At the scalar-relativistic Hartree-Fock level, an isolated pair of neutral In and Bi atoms (lowest electronic state found, relative to the separate atoms) (remark: not checked against measurements) shows an interaction energy (0.9 Å apart) of 570.0 eV, an interaction energy (1 Å apart) of 365.9 eV and an interaction energy (1.1 Å apart) of 234.5 eV. According to r²SCAN-D4//ωB97X-D3(BJ), the vapor-phase conversion of Nb(CH3)3Cl2 and AlCl3 into Nb(CH3)2Cl3 and Al(CH3)Cl2 by exchange of ligands (remark: not checked against measurements) has a reaction enthalpy at 298 K of -15.2 kJ/mol. According to r²SCAN+rVV10, a surface O atom (bonded to Si, and to V of the adsorbate; 0.4 Å below the adsorbate-free surface's top heavy atom) beside the adsorbed product of the step O-H* + VO(OiPr)3 → O-VO(OiPr)2* + iPrOH on α-cristobalite SiO2(101) with 4.9 single silanols per nm² (coverage 0.61 per nm²) (remark: the product may have lower forms) has a bond length O-Si of 1.62 Å and a bond length O-V (to the adsorbate) of 1.77 Å. At the PBEsol ΔSCF on HSE06 geometries level, an O atom (bonded to 4 Al at 1.80 to 2.08 Å; 4.2 Å from the defect's centre; 4.2 Å into the amorphous Al2O3 from the interface) at an O vacancy (charge +2; 3.3 Å into the amorphous Al2O3 from the interface) in a stack of cation-terminated In0.5Ga0.5As(001) capped with Al2O3 (remark: atoms' shifts narrowly missed their lab check; one small model of the interface; the alloy is an ordered stand-in) shows a core-level O 1s binding-energy shift (relative to the same atom without the defect) of 1.41 eV, an initial-state part of the O 1s shift (relative to the same atom without the defect) of 1.56 eV and a final-state (screening) part of the O 1s shift (relative to the same atom without the defect) of -0.15 eV. At the r²SCAN+rVV10 level, orthorhombic Pca2₁ HfO2 (coherent (nucleation-free) switching with polar-spacer role reversal, (101) film, -3% biaxial strain) (remark: not checked against measurements) shows a switching barrier of 35.2 meV per formula unit, a spontaneous polarization (half the charge switched along c) of 59.8 μC/cm² and a spontaneous polarization (normal to the film) of 44.3 μC/cm². At the DFT (r2SCAN) level, an extra O atom in amorphous Ru70Ta30 (mean over cells, most stable site half filled in equilibrium with ideal triplet O2 gas) (remark: not checked against measurements; a most stable site has a host atom moved to another place, and a lower one may have been missed; a learned potential made the glass) shows a log10 of the gas pressure in bar (25 °C) of -83.5, a log10 of the gas pressure in bar (100 °C) of -64.9 and a log10 of the gas pressure in bar (400 °C) of -31.9. At the DFT (r2SCAN) level, Y3AlC3 (Pmma) (axes b < a < c) (remark: without dispersion, so weakly bound layers or chains may lie too far apart) shows a lattice constant a of 7.061 Å, a lattice constant b of 3.577 Å and a lattice constant c of 9.971 Å. According to rev-vdW-DF2, the reaction Ti(N(CH3)2)* + H* → Ti* + HN(CH3)2* on Si-terminated C49-TiSi2(021) (axes a < c < b) (remark: this method puts whole depositions too far uphill) has a reaction energy (each species adsorbed separately) of 0.75 eV. At the ωB97M-V/SMD//B3LYP-D4 level, the aqueous-phase reaction of Si(OH)3-OH with F⁻ that breaks the Si–O bond (3 added explicit waters, c(etchant) = 1 mol/L, along the associative path) (remark: this method missed its lab check) shows an electronic energy of the reactant complex relative to the separated reactants of -61.3 kJ/mol, an electronic energy of the first transition state relative to the separated reactants (Si-F forms) of -40.5 kJ/mol, an electronic energy of the intermediate relative to the separated reactants (adduct) of -52.1 kJ/mol, an electronic energy of the second transition state relative to the separated reactants (Si-O breaks and 2 H transfers) of 1.3 kJ/mol and an electronic energy of the product complex relative to the separated reactants of -44.3 kJ/mol. At the PBE0-D3(BJ)/SMD//B3LYP-D4 level, the aqueous Zr(OH)3-OZr(OH)3 + NH3 reaction (Zr–O cleavage, ZrO2 cluster model) (3 additional explicit water molecules, 1 M etchant, pathway in which the metal first binds the incoming group) (remark: this method missed its lab check; the metal has fewer neighbors than in many solids, so may react far more easily than its film; the metal may hold too few waters; ωB97M-V's barriers on metals are below measured ones; forms with a further bridge, which can be much lower, were left out) shows a Gibbs energy barrier at 25 °C (largest rise from the reactants or any minimum reached first) of 57.5 kJ/mol and a log10 of the Eyring rate per bond in s⁻¹ (25 °C, 1 mol/L of etchant) of 2.7. At the DFT (r2SCAN) level, an O atom (bonded to 3 Ga; 3.29 Å from the defect) at an O vacancy (charge 0; the missing O was bonded to 3 Ga; nearest metals Ga at 1.6 Å, Ga at 1.6 Å, Ga at 2.3 Å, Ga at 3.3 Å and Ga at 3.7 Å) in amorphous GaZnO_x (Ga/Zn = 5/1) (remark: such values missed their lab check; a learned potential made the glass) shows a quadrupole coupling C_Q of ¹⁷O of 6.32 MHz and a field-gradient asymmetry η of 0.28. At the r²SCAN+rVV10 level, single Co atom on freestanding GaS monolayer with one S vacancy in the top S layer (relaxed adsorption geometry, approach from above) (remark: this method missed its lab check) shows a height above the sheet's mid-plane of 2.38 Å. At the HSE06 on r²SCAN geometries level, an O atom (bonded to 4 In; 2.78 Å from the defect) at interstitial H (charge +1; as a hydroxyl; nearest metals Zn at 2.5 Å, In at 2.5 Å, In at 2.6 Å, Ga at 2.7 Å and In at 3.1 Å) in amorphous In-Ga-Zn oxide (In:Ga:Zn = 2:1:1) (remark: such values missed their lab check; a learned potential made the glass) shows a quadrupole coupling C_Q of ¹⁷O of -2.07 MHz. At the RPBE on rescaled r²SCAN geometries level, interstitial B diffusion in Pt (platinum) (Fm-3m) (remark: the same calculation in r2SCAN missed its lab check on diffusivities; run without spin, though r2SCAN would give the crystal moments) shows a migration barrier for diffusion in three dimensions (without zero-point energy) of 1.16 eV and a migration barrier for diffusion in three dimensions (with zero-point energy from r2SCAN) of 1.15 eV. At the PBEsol on rescaled r²SCAN geometries level, a freestanding (111) thin film (t = 0.62 nm) of NiSi2 (nickel disilicide) (Fm-3m) (conduction along [10-1] at 300 K, slab of 6 atomic layers cleaved to leave Si 0.78 Å above the underlying Ni plane on each face, ordered array of 8 N adatoms per nm² on the upper face) (remark: not checked against measurements; for the clean film: a slightly lower magnetic state may exist) shows a ratio to the clean film's ballistic conductance (along the same crystal direction) of 0.649. At the hybrid DFT (HSE06) level, the Si vacancy in 4H-carborundum (4H polytype, charge -3, spin 1/2, on the quasi-cubic site of Si, about Cs symmetry, nucleus: Si with 4 C at 1.84 to 1.90 Å, 1.84 Å from the atom with the most spin) shows a net spin on the atom (in its Voronoi cell) of 0.013 electrons, a net s spin on the atom (in its PAW sphere) of -0.003 electrons, a net p spin on the atom (in its PAW sphere) of -0.008 electrons and a net d spin on the atom (in its PAW sphere) of 0.012 electrons. At the RPBE//rev-vdW-DF2 level, H2O/RuAl(100) (Al-terminated) (remark: the same calculation in rev-vdW-DF2 missed its lab check on binding energies) shows a harmonic free energy of adsorption at 10 Pa (200 °C) of 0.81 eV, a harmonic free energy of adsorption at 10 Pa (300 °C) of 1.02 eV and a harmonic free energy of adsorption at 10 Pa (400 °C) of 1.24 eV. According to LAK on r²SCAN geometries, an O atom (bonded to 3 In at 2.13 to 2.16 Å) in amorphous InZnO_x (In/Zn = 2/1) (defect-free, melt-quenched sample 2) (remark: such values missed their lab check; a learned potential made the glass) has a quadrupole coupling C_Q of ¹⁷O of 4.66 MHz. At the r²SCAN+rVV10//rev-vdW-DF2 level, the reaction Rh(chd)* + O* → Rh* + cyclo[CH(O)CH2CH2CHCHCH]* on Rh(111) (chd: 1,3-cyclohexadiene) (remark: this method puts whole depositions too far uphill; the slab's lower magnetic state isn't used) shows a reaction energy (each species adsorbed separately) of 0.54 eV. At the PBE0-D3(BJ)/SMD//B3LYP-D4 with 12 explicit outer waters level, the reaction [Co(H2O)6]²⁺ + C2F3O2⁻ ⇌ [Co(C2F3O2)(H2O)5]⁺ + H2O in aqueous solution (ligand, in any protonation state: trifluoroacetate) (remark: the same calculation in ωB97M-V/SMD missed its lab check; the method's mean absolute error on like measurements is 2.2 log units) shows a log10 of the binding constant at 25 °C of 1.8. At the hybrid DFT (HSE06) level, an N vacancy near the interface of Si3N4 on the polar faces of Al0.25Ga0.75N (Si3N4/Al0.25Ga0.75N interface #2 (N-polar, (000-1)), 2.3 Å on the amorphous Si3N4 side, bonded to 3 Si) (remark: one site in one model; the defect moves or rebonds away from this site; this method missed its lab check) shows an isotropic Si-29 hyperfine coupling of the atom with the most spin (charge state 0) of -814.8 MHz. At the DD-PBE0 on HSE06 geometries level, the Ga vacancy in monoclinic gallium sesquioxide (charge +2, spin 3/2, on the Ga site with 4 O at a mean 1.84 Å, about C1 symmetry, nucleus: O with 1 O at 1.31 Å and 2 Ga at 2.01 to 2.22 Å, 5.48 Å from the atom with the most spin) (remark: a lower, rearranged state exists; the state is in doubt; the ground state is unsure) shows an isotropic ¹⁷O hyperfine coupling a of -12.5 MHz, an axial ¹⁷O hyperfine coupling b (A∥ = a + 2b) of -20.9 MHz, a quadrupole coupling eQVzz/h of ¹⁷O of -13.7 MHz and a net spin on the atom (in its Voronoi cell) of 0.344 electrons. According to r²SCAN-D4//ωB97X-D3(BJ), the gas-phase dissociative electron attachment e⁻ + LaCp3 → LaCp2 + Cp⁻ (remark: not checked against measurements) has a thermochemical threshold energy at 0 K of 2.28 eV. According to DFT (r2SCAN), RuSi (ruthenium monosilicide) (Pm-3m) (tensile axis ∥ [110], all other σij = 0) (remark: past the first instability in r2SCAN) has a true tensile stress (at 7.5% tensile strain) of 18.2 GPa, a true tensile stress (at 10% tensile strain) of 23.0 GPa, a true tensile stress (at 12.5% tensile strain) of 26.5 GPa, a true tensile stress (at 15% tensile strain) of 29.1 GPa, a true tensile stress (at 17.5% tensile strain) of 30.9 GPa and a true tensile stress (at 20% tensile strain) of 32.1 GPa. At the HSE06-D3(BJ)//r²SCAN+rVV10 level, MoO2Cl2 adsorbed on a full inhibitor layer of (dimethylamino)trimethylsilane (bound by SiMe3(NMe2) + H* → SiC3H9* + C2H7N; 3.4 per nm²) on amorphous TiO2 surface bearing 4.1 OH groups per nm² (surface cell area 1.46 nm²) (remark: not checked against measurements; one patch of a glass that a learned potential made) shows a molecular adsorption energy (negative if bound) of -0.62 eV. According to DFT (LDA), Ti-doped antipolar orthorhombic Pbca ZrO2 with 6.25% of the cation sites occupied by Ti (coherent with the (111) plane of the polar phase at -2% biaxial strain, in its own most stable orientation, one SQS supercell (Zr30Ti2O64)) (remark: not checked against measurements) has a shortest edge of the pseudocubic cell of 4.937 Å, a middle edge of the pseudocubic cell of 4.981 Å and a longest edge of the pseudocubic cell of 5.157 Å. According to RPBE, ScGe (scandium monogermanide) (Cmcm) (remark: not checked against measurements) has a ballistic conductance per area (across the (001) plane) of 0.760 ×10¹⁵ S/m², a ballistic conductance per area (across the (100) plane) of 0.229 ×10¹⁵ S/m², a ballistic conductance per area (across the (010) plane) of 0.312 ×10¹⁵ S/m², a ballistic conductance per area (across the (110) plane) of 0.249 ×10¹⁵ S/m², a ballistic conductance per area (across the (101) plane) of 0.566 ×10¹⁵ S/m² and a ballistic conductance per area (across the (011) plane) of 0.714 ×10¹⁵ S/m². According to r²SCAN-D4//ωB97X-D3(BJ), the gas-phase dissociative ionization e⁻ + CF3CHFCHF2 → CHF2CHCF3⁺ (rearranged) + F + 2 e⁻ (parent molecule: 1,1,1,2,3,3-hexafluoropropane) has a thermochemical threshold energy at 0 K of 13.63 eV. According to B2GP-PLYP-D3(BJ)//ωB97X-D3(BJ), the gas-phase dissociative electron attachment e⁻ + Hf(EtCp)(NMe2)2 → Hf(NMe2)2 + EtCp⁻ (remark: not checked against measurements) has a thermochemical threshold energy at 0 K of 2.60 eV. At the r²SCAN+rVV10//rev-vdW-DF2 level, the SiH/CoSi(100) adsorption system (Co/Si-terminated, precovered with 12.8 Si atoms nm⁻²) (supercell area of 1.17 nm²) (remark: the same calculation in rev-vdW-DF2 missed its lab check on clean surfaces; the surface itself rearranges; the layer rearranges into a higher form than its reference, and a lower one may exist; the slab's lower magnetic state isn't used) shows a formation energy (against SiH4(g) and H2(g)) of 0.30 eV and a change in adsorption energy from the clean surface (positive if weaker) of 0.80 eV. At the DFT (LDA) level, an AbA-BaB-stacked bilayer of Janus H-MoSTe (Te-Mo-S, bottom to top) on MoSe2 (bottom-up stacking notation, uppercase anions, strained into a commensurate 1×1 cell) (remark: not checked against measurements) shows an interlayer spacing between the facing atomic planes of 3.191 Å, an electrostatic potential step (vacuum above minus below) of -1255.8 mV, an interlayer shear mode of rigid layers of 22.7 cm-1 and an interlayer breathing mode of rigid layers of 32.3 cm-1. According to HSE06 on r²SCAN geometries, an O atom (bonded to 3 In and 1 Zn; 3.05 Å from the defect) at interstitial H (charge -1; as a hydroxyl; nearest metals Ga at 2.4 Å, Zn at 2.5 Å, Ga at 2.6 Å, Zn at 2.6 Å and Zn at 3.0 Å) in amorphous InGaZnO4 of low density (5.24 g/cm³) (remark: such values missed their lab check; a learned potential made the glass; metals trap two of the electrons, and in HSE06 such forms are almost never as stable as charge +1; includes a lasting rearrangement of the glass) has a quadrupole coupling C_Q of ¹⁷O of 1.70 MHz.